DFT-r2SCAN run on ZnMgK2F6 (Fm-3m) finished: electronic permittivity by r2SCAN = 2.13
an optimally tuned hybrid with spin-orbit coupling run on SnZn12Si5O24 (P1) finished: calculated band gap = 5.6 eV
DFT-r2SCAN run on Y3HfO6 (P21/m) finished: shear modulus = 54 GPa, Young's modulus = 146 GPa
DD-r2SCANH with spin-orbit coupling run on Ga2HgTe4 (I-42m) finished: calculated band gap = 0.9 eV